Computed values

When bismuth diselenide (BiSe2) (C2/m) is calculated with HSE06 hybrid DFT, the calculated band gap is 1.16 eV.
We ran HSE06 hybrid DFT on yttrium sulfide (Y2S3) (Fddd) and found that its calculated band gap is 2.67 eV. In the lab, Y2S3 (monoclinic, P21/m) shows a band gap of 2.58 eV.